CoTi3Se6 (R-3) was studied in HSE, where its calculated smallest direct band-gap energy Eg,dir equals 0.59 eV.

Within r²SCAN, La2Zn5Si3 (P-4m2) is found to have a ħω_p of 2.69 eV, an rms band velocity at the Fermi level of 4.04 ×10⁵ m/s, an electrical resistivity times electron MFP of 30.0 ×10⁻¹⁶ Ω m², a ħω_p,min of 2.33 eV, a Drude plasma energy (maximum over directions) of 2.85 eV and a ρλ along the most favorable axis of 26.7 ×10⁻¹⁶ Ω m².

Within r²SCAN, Pt2InGe (Pmmn) is found to have a number of electrons in occupied 4s states per Ge atom of 1.5, a normalized first moment of the occupied Ge 4s projected density of states about EF of -9.23 eV, a number of electrons in occupied 4p states per Ge atom of 2.6 and a normalized first moment of the occupied Ge 4p projected density of states about EF of -4.41 eV.

Within r²SCAN, Sr3Au3Ga (C2/m) is found to have an average Bader volume of Sr of 20.8 Å^3, an average Bader volume of Au of 35.9 Å^3 and an average Bader volume of Ga of 21.0 Å^3.

Within r²SCAN, Y6CO5 (C2/m) is found to have a reflection dip wavelength λ_dip of 420 nm and a dip reflectance of 7 %.

Within r²SCAN, Nb4NiGa (P4/mcc) is found to have a maximum ρλ over the transport axes of 23.8 ×10⁻¹⁶ Ω m².

La2Fe2I (P63/mmc) was studied in r²SCAN+rVV10, where its modulus of rigidity (G) equals 27.7 GPa, its elastic modulus (E) equals 70.2 GPa, its Poisson's coefficient ν equals 0.27, its crystallographic density Dx equals 6.44 g/cm3, its bulk modulus (K) equals 49.9 GPa and its universal anisotropy index A^U equals 0.07.

Ni2RuS4 (Imma) was studied in r²SCAN, where its maximum ρλ over the transport axes equals 28.1 ×10⁻¹⁶ Ω m² and its transport spin polarization Pt equals -11 %.